DFT results

Calculations on substitutional C on the O site (C_O) in matlockite-type NdOCl with hybrid DFT (HSE06) (remark: further charges may be stable; 4f levels left out) yield a transition level above valence band (-1/-2) of 3.82 eV and a transition level below conduction band (-1/-2) of 2.25 eV.
Calculations on Mg on Sc's site in thortveitite (Sc2Si2O7) (space group C2/m) with r²SCAN with HSE06 band edges (remark: further charges may be stable) yield a transition level above valence band (0/-1) of 1.54 eV and a transition level below conduction band (0/-1) of 4.85 eV.
Calculations on substitutional O on the Te site (O_Te) in marcasite FeTe2 with r²SCAN with HSE06 band edges (remark: further charges may be stable) yield a transition level above valence band (+1/-1) of 0.40 eV and a transition level below conduction band (+1/-1) of 0.69 eV.
Calculations on an O vacancy (V_O) in monoclinic LiCuCO3 (space group P2_1/c) (on the 4e position, fractional coordinates 0.44, 0.74, 0.62) with hybrid DFT (HSE06) (remark: further charges may be stable) yield a transition level above valence band (+1/0) of 0.20 eV and a transition level below conduction band (+1/0) of 3.37 eV.
With hybrid DFT (HSE06), we obtain for a N vacancy (V_N) in monoclinic Ga7BN8 (space group Cm) (Wyckoff site 4b, x = 0.08, y = 0.28, z = 0.53) (remark: further charges may be stable) a transition level above valence band (+2/+1) of 0.36 eV and a transition level below conduction band (+2/+1) of 3.06 eV.
Calculations on substitutional O on the P site (O_P) in tetragonal Mg2SnSiP4 (space group I-4) with r²SCAN with HSE06 band edges yield a transition level above valence band (+1/0) of 0.94 eV, a transition level below conduction band (+1/0) of 1.40 eV, a transition level above valence band (0/-1) of 1.28 eV and a transition level below conduction band (0/-1) of 1.06 eV.
Calculations on substitutional C on the N site (C_N) in tetragonal AlN (space group P4_2/mnm) with r²SCAN with HSE06 band edges yield a transition level above valence band (+1/0) of 0.85 eV, a transition level below conduction band (+1/0) of 4.35 eV, a transition level above valence band (0/-1) of 2.02 eV and a transition level below conduction band (0/-1) of 3.18 eV.
Calculations on the Ta–Al complex (Ta_Hf–Al_Hf) in monoclinic ordered Hf0.5Zr0.5O2 (space group Pc) (ordered alloy phase) with hybrid DFT (HSE06) (remark: the host may rearrange around Al_Hf–Ta_Hf(+2)) yield a transition level above valence band (+2/+1) of 0.40 eV and a transition level below conduction band (+2/+1) of 5.18 eV.